Computed values

| formula | case | method | CQ(⁶⁹Ga) [MHz] | quadrupolar asymmetry parameter ηQ | Voronoi spin population of the atom [electrons] | site-projected net spin of p character (PAW sphere) [electrons] |
|---|---|---|---|---|---|---|
| wurtzite GaN | Sb substitutional on Ga, charge +1, spin 1/2, about C3v symmetry, nucleus: Ga with 4 N at 1.95 Å, 3.05 Å from the atom with the most spin | HSE06 | 1.62 | 0.00 | 0.002 | -0.001 |